{"compound": "ZnInGaO4", "space_group": "R3m", "system": "S on O's site, on the 3a site with 1 Ga + 3 Zn neighbours at a mean 1.98 Å", "method": "HSE06", "distance from the S atom to its nearest neighbour, O (charge +6) [Å]": 1.53, "displacement of the S atom from the lattice site (charge +6) [Å]": 1.88, "distance from the S atom to its nearest neighbour, Zn (charge 0) [Å]": 2.23, "displacement of the S atom from the lattice site (charge 0) [Å]": 0.20}